Simulation summary

1. Ta₄MgSe₈ (space group C2/m): r²SCAN field gradient Vzz (Mg) -1.26 ×10²¹ V/m², field gradient's asymmetry (Mg) 0.46, quadrupole coupling size (Mg) 6.07 MHz, highest NQR line (Mg) 1.75 MHz
2. Cu₃SrBa₂F₁₄ (space group C2/c): r²SCAN electrons per atom (filled shells, Ba 5p) 6.0, band centre from the valence band top (filled shells, Ba 5p) -10.49 eV, electrons per atom (filled shells, Cu 3d) 8.8, band centre from the valence band top (filled shells, Cu 3d) -3.68 eV, electrons per atom (filled shells, F 2p) 5.7, band centre from the valence band top (filled shells, F 2p) -3.47 eV